{"formula": "TiMoSeTe3", "case": "sheet", "xc": "DFT-LDA", "average DOS within approximately ±0.2 eV of the Fermi level [states/eV per atom]": 0.627}
{"formula": "GeSi3Ti3Zr", "sg": "No. 6", "case": "+2.4% (001) biaxial strain", "xc": "DFT (PBEsol)", "average DOS within approximately ±0.2 eV of the Fermi level [states/eV per atom]": 0.381, "E_strain [meV/atom]": 14.15, "mean biaxial stress (tension positive) [GPa]": 6.102}
{"formula": "Ag5CuSn2", "sg": "No. 25", "xc": "DFT (PBE)", "average DOS within approximately ±0.2 eV of the Fermi level [states/eV per atom]": 0.262}
{"formula": "HfZr2N3", "sg": "P-3m1", "case": "-1% biaxial strain in the (0001) plane", "xc": "RPBE", "average DOS within approximately ±0.2 eV of the Fermi level [states/eV per atom]": 0.290}